{"compound": "Sb3AsS6", "space_group": "P21/m", "system": "sheet, 2-layer slab", "method": "rVV10", "cleavage energy [J/m2]": 0.51}
{"compound": "TaO2I", "space_group": "Cmcm", "system": "sheet, 1-layer", "method": "SevenNet-0+D3(BJ) (machine-learned potential)", "cleavage energy [J/m2]": 0.28}
{"compound": "TaTe3", "space_group": "P21/m", "system": "sheet, 2-layer slab", "method": "rVV10", "cleavage energy [J/m2]": 0.50}
{"compound": "SbAsTe3", "space_group": "Pnma", "system": "sheet, 3-layer slab", "method": "r2SCAN+D3(BJ)-ATM", "cleavage energy [J/m2]": 0.33}
{"compound": "CrGe2F6", "space_group": "P-1", "system": "sheet, 2-layer slab", "method": "rVV10", "cleavage energy [J/m2]": 0.27}
{"compound": "Ga2TeS", "space_group": "P63mc", "system": "sheet, 2-layer slab", "method": "rVV10", "cleavage energy [J/m2]": 0.36}
{"compound": "ruthenium(III) iodide", "space_group": "R-3", "system": "sheet, 5-layer slab", "method": "optB88-vdW", "cleavage energy [J/m2]": 0.32}
{"compound": "MgCaP2Se6", "space_group": "R3", "system": "sheet, 1-layer", "method": "rVV10", "cleavage energy [J/m2]": 0.31}
{"compound": "Ni2PTe2", "space_group": "P63/mmc", "system": "sheet, 3 layers", "method": "r2SCAN+rVV10", "cleavage energy [J/m2]": 0.39}
{"compound": "ZnTe", "space_group": "R-3m", "system": "sheet, 2 layers", "method": "r2SCAN+D3(BJ)", "cleavage energy [J/m2]": 0.30}
{"compound": "SnMnSe4", "space_group": "C2/m", "system": "sheet, 2-layer slab", "method": "rVV10", "cleavage energy [J/m2]": 0.45}
{"compound": "Nb2PdS4Se2", "space_group": "C2/m", "system": "sheet, 2-layer slab", "method": "vdW-DF3-opt2", "cleavage energy [J/m2]": 0.40}
{"compound": "Ta2NiSe6", "space_group": "C2/m", "system": "sheet, 1-layer", "method": "r2SCAN+D3(BJ)", "cleavage energy [J/m2]": 0.41}
{"compound": "BiSbSe3", "space_group": "Pmn21", "system": "sheet, 1-layer", "method": "rVV10", "cleavage energy [J/m2]": 0.50}
{"compound": "PdZrWSe6", "space_group": "Cm", "system": "sheet, 2 layers", "method": "r2SCAN+D3(BJ)", "cleavage energy [J/m2]": 0.49}
{"compound": "Ta2Se", "space_group": "P4/nmm", "system": "sheet, 1 layer", "method": "rVV10", "cleavage energy [J/m2]": 0.61}